formula  symmetry  method  result
Yb₂Ge  Pnma, no. 62  r²SCAN  Im ε_inter at ħω = 3 eV 13; Im ε_inter at ħω = 5 eV 6.6
ZrMo₃  P4/mmm, no. 123  r²SCAN  Im ε_inter at ħω = 0.5 eV 43; Im ε_inter at ħω = 0.75 eV 38; Im ε_inter at ħω = 1 eV 35; Im ε_inter at ħω = 1.25 eV 34; Im ε_inter at ħω = 1.5 eV 32; Im ε_inter at ħω = 2 eV 24
Hf₃ZrZn₄  P4/mmm, no. 123  r²SCAN  Im ε_inter at ħω = 3 eV 14; Im ε_inter at ħω = 5 eV 7.3
BaCaPd2  Amm2  r²SCAN  Im ε_inter at ħω = 0.5 eV 45; Im ε_inter at ħω = 0.75 eV 34; Im ε_inter at ħω = 1 eV 29; Im ε_inter at ħω = 1.25 eV 22; Im ε_inter at ħω = 1.5 eV 19; Im ε_inter at ħω = 2 eV 10
Sc₂HfCuAu₂Zn₃  Amm2, no. 38  r²SCAN  Im ε_inter at ħω = 3 eV 9.7; Im ε_inter at ħω = 5 eV 8.5
Hf₃Cu₂Zn₄  C2/m, no. 12  r²SCAN  Im ε_inter at ħω = 3 eV 9.7; Im ε_inter at ħω = 5 eV 8.9
Ta₅W₄Ir  P4/mmm, no. 123  r²SCAN  Im ε_inter at ħω = 0.5 eV 103; Im ε_inter at ħω = 0.75 eV 72; Im ε_inter at ħω = 1 eV 56; Im ε_inter at ħω = 1.25 eV 43; Im ε_inter at ħω = 1.5 eV 27; Im ε_inter at ħω = 2 eV 20
ScAlB₄  Pbam, no. 55  r²SCAN  Im ε_inter at ħω = 0.5 eV 68; Im ε_inter at ħω = 0.75 eV 42; Im ε_inter at ħω = 1 eV 23; Im ε_inter at ħω = 1.25 eV 16; Im ε_inter at ħω = 1.5 eV 15; Im ε_inter at ħω = 2 eV 11
CaMg₆Al  Amm2, no. 38  r²SCAN  Im ε_inter at ħω = 0.5 eV 178; Im ε_inter at ħω = 0.75 eV 106; Im ε_inter at ħω = 1 eV 59; Im ε_inter at ħω = 1.25 eV 42; Im ε_inter at ħω = 1.5 eV 24; Im ε_inter at ħω = 2 eV 11
LaMgPd₂Ga  I-4m2, no. 119  r²SCAN  Im ε_inter at ħω = 3 eV 10; Im ε_inter at ħω = 5 eV 4.8
Pd₅AgZn₆  Cmmm, no. 65  r²SCAN  Im ε_inter at ħω = 0.5 eV 27; Im ε_inter at ħω = 0.75 eV 18; Im ε_inter at ħω = 1 eV 15; Im ε_inter at ħω = 1.25 eV 12; Im ε_inter at ħω = 1.5 eV 9.1; Im ε_inter at ħω = 2 eV 7.3
La2MgCu3Ge4  P-4m2  r²SCAN  Im ε_inter at ħω = 0.5 eV 84; Im ε_inter at ħω = 0.75 eV 36; Im ε_inter at ħω = 1 eV 16; Im ε_inter at ħω = 1.25 eV 14; Im ε_inter at ħω = 1.5 eV 18; Im ε_inter at ħω = 2 eV 19
Y₃Pd₄In₇  C2/m, no. 12  r²SCAN  Im ε_inter at ħω = 0.5 eV 81; Im ε_inter at ħω = 0.75 eV 66; Im ε_inter at ħω = 1 eV 45; Im ε_inter at ħω = 1.25 eV 34; Im ε_inter at ħω = 1.5 eV 28; Im ε_inter at ħω = 2 eV 17
Mg₄HfPd₁₅  P4/mmm, no. 123  r²SCAN  Im ε_inter at ħω = 0.5 eV 103; Im ε_inter at ħω = 0.75 eV 46; Im ε_inter at ħω = 1 eV 24; Im ε_inter at ħω = 1.25 eV 16; Im ε_inter at ħω = 1.5 eV 16; Im ε_inter at ħω = 2 eV 20
Ag₃Zn₄Ga  P4/mmm, no. 123  r²SCAN  Im ε_inter at ħω = 3 eV 7.0; Im ε_inter at ħω = 5 eV 2.7
Pt4Sn5  P63/mmc  r²SCAN  Im ε_inter at ħω = 0.5 eV 47; Im ε_inter at ħω = 0.75 eV 42; Im ε_inter at ħω = 1 eV 32; Im ε_inter at ħω = 1.25 eV 22; Im ε_inter at ħω = 1.5 eV 19; Im ε_inter at ħω = 2 eV 15